According to transition-state theory on r2SCAN+rVV10 (no better than guessing on published processes), the initial uptake of (tert-butylimido)tris(dimethylamido)tantalum with no inhibitor on bare Mo(110) as against amorphous SiO2 with 4.1 × 10¹⁴ OH/cm² (precursor at 10 Pa) (remark: this method missed its lab check on sticking probabilities; first steps on ideal surfaces, not a film's selectivity; one patch of a glass that a learned potential made; the slab has a lower form; this approach missed its lab check on selectivity; uptake on Mo(110) may be too high) has a log10 of the relative uptake rate on Mo(110) versus SiO2 at 150 °C of 0.0, a log10 of the relative uptake rate on Mo(110) versus SiO2 at 250 °C of 0.0 and a log10 of the relative uptake rate on Mo(110) versus SiO2 at 350 °C of 0.1.